With DFT (LDA), we obtain for Ta on the Zn site in wurtzite ZnSe (P6_3mc) (on 1 of 24 sublattice sites) (remark: doubtful: the moment doesn't fit the electron count, so bands are partly filled on this k-mesh) a M_tot per cell of 1.398 Bohr magnetons and a largest local magnetic moment (spin contribution) of 0.804 Bohr magnetons.

Measurements on PtS (tetragonal, B17, P42/mmc) find a band gap of 0.64 eV (polycrystal, thermal gap, p-type). With CAM-B3LYP, we obtain for PtS (P42/m) a computed largest spacing between adjacent energy levels near the Fermi level of 4.036 eV and a computed E_LUMO − E_HOMO of 4.036 eV.

With DFT (PBEsol), we obtain for the (0001) surface plane of PtPd3Bi8 (R-3) (11.7 Å thin film) a density of electronic states g(E) within roughly 0.2 eV on either side of the Fermi level of 0.467 states/eV per atom.

Calculations on the (100) surface plane of distorted perovskite SrHfS3 (3.5 Å thin film) with DFT (PBEsol) yield an electron affinity of 4.6 eV.

With BLYP, we obtain for H-phase Ti2AlN a density of electronic states g(E) within roughly 0.4 eV on either side of the Fermi level of 0.453 states/eV per atom.

With DFT (PBEsol), we obtain for the (001) surface plane of Ti2Pt3 (Cmcm) (6.9 Å thin film) a work function Φ of 4.5 eV.

Calculations on UCo4B (P6/mmm) with DFT (PBEsol) (remark: doubtful) yield a density of electronic states g(E) within roughly 0.4 eV on either side of the Fermi level of 1.220 states/eV per atom, a DOS spin polarization near E_F of -31.80 % and a largest local magnetic moment (spin contribution) of 1.092 Bohr magnetons.

Calculations on CdHg6Te7 (R3m) with DFT (PBEsol) yield a cell length a of 4.606 Å and a lattice constant c of 78.77 Å.

Calculations on a neutral Ta vacancy (next to 1 Ta and 7 W) in Ta3W13 (Amm2) (32-atom cell) with DFT (PBEsol) yield a density of electronic states g(E) within roughly 0.4 eV on either side of the Fermi level of 0.504 states/eV per atom.

Calculations on Ti4InGa (C2/m) with r2SCAN+SOC yield a volume of 17 Å³ per atom.

Calculations on BaNb4O6 (P4/mmm) with r2SCAN+D3(BJ) yield a density of electronic states g(E) within roughly 0.4 eV on either side of the Fermi level of 0.230 states/eV per atom.

Calculations on a neutral vacancy on the Pd sublattice (site 1 of 2) in Ti2WPd3Ge3 (Amm2) (calculated in a cell of 36 atoms) with DFT (PBEsol) yield a density of electronic states g(E) within roughly 0.4 eV on either side of the Fermi level of 0.738 states/eV per atom.

With DFT (r2SCAN), we obtain for Si substituting for P (site 1 of 5) in Ta3Nb5P8 (P1) (1 in 16) a cell length a of 4.726 Å, a unit-cell parameter b of 6.181 Å, a lattice constant c of 9.450 Å, an average distance from the dopant site to its 6 nearest neighbors of 2.571 Å and a lattice volume change on a per-atom basis of 0.398 %.

Calculations on Sc3HfSn2C2 (P3m1) with PET-MAD-S 1.6 (machine-learned potential) yield a shear modulus (VRH average) of 68.25 GPa, an E_VRH of 164.8 GPa, an elastic stiffness coefficient c11 of 181.0 GPa, an elastic stiffness coefficient c12 of 48.89 GPa, an elastic stiffness coefficient c13 of 44.57 GPa and an elastic stiffness coefficient c33 of 206.9 GPa.

Calculations on the (11-20) surface plane of Ti3VAl2N2 (P3m1) (5.9 Å thin film) with DFT (PBEsol) yield a work function Φ of 3.5 eV.

Calculations on the (100) surface of CoPdNi2 (I-4m2) (7.1 Å film) with HISS (remark: doubtful: the cells may be in different spin or electronic states, so their differences needn't come from the stated change) yield a total magnetic moment per atom of 1.0 μB per atom.